* baddeleyite-type HfO2, hafnium-site vanadium, q = +1, without scattering by free carriers, defect density 1e20 cm^-3, a < b < c setting: r²SCAN + T-matrix and Boltzmann transport (remark: this method missed its lab check on dopants that give free carriers; the defect's scattering is probably a little low; the host's anharmonic force constants fit less well than usual) lattice thermal conductivity κ_lat in the [100] direction at 300 K 11.0 W/m-K, b-axis lattice thermal conductivity κ_lat at 300 K 12.0 W/m-K, lattice thermal conductivity κL along c* at 300 K 9.43 W/m-K
* bromellite (BeO), beryllium-site magnesium (MgBe), charge state -2, free-carrier scattering neglected, defect concentration 1 × 10²⁰ cm⁻³, directionally averaged: HSE06 (partly with r²SCAN force constants) + T-matrix and Boltzmann transport (remark: the same calculation in r2SCAN missed its lab check on dopants that give free carriers) lattice thermal conductivity κL at 300 K in the mass-only approximation for defect scattering 261 W/m-K